HSE06 hybrid DFT run on ordered Zn0.25Cd0.25Hg0.5Se0.25Te0.75 in #25 finished: mass density = 6.744 g/cm^3, average nearest-neighbor distance ⟨dNN⟩ = 2.686 angstrom, lattice parameter along the a axis = 4.486 angstrom, b-axis lattice constant = 9.048 angstrom, cell parameter along the c axis = 6.313 angstrom, average distance from Cd to its 4 nearest neighbors = 2.817 angstrom
r2SCAN meta-GGA run on AgAl7 in C2/m finished: mass density = 3.813 g/cm^3, average nearest-neighbor distance ⟨dNN⟩ = 2.818 angstrom, lattice parameter along the a axis = 9.849 angstrom, b-axis lattice constant = 5.679 angstrom, cell parameter along the c axis = 4.891 angstrom, β angle of the conventional unit cell = 109.2 °
r2SCAN meta-GGA run on Ta2W7 in P-3m1 finished: mass density = 18.70 g/cm^3, average nearest-neighbor distance ⟨dNN⟩ = 2.740 angstrom, lattice parameter along the a axis = 4.509 angstrom, cell parameter along the c axis = 8.315 angstrom, average Ta-site bond length (14 nearest neighbors) = 2.948 angstrom
r2SCAN meta-GGA run on SrNiAgZn2 in #63 finished: mass density = 6.502 g/cm^3, average nearest-neighbor distance ⟨dNN⟩ = 2.624 angstrom, lattice parameter along the a axis = 6.281 angstrom, b-axis lattice constant = 10.28 angstrom, cell parameter along the c axis = 6.092 angstrom, average Ag-site bond length (5 nearest neighbors) = 2.653 angstrom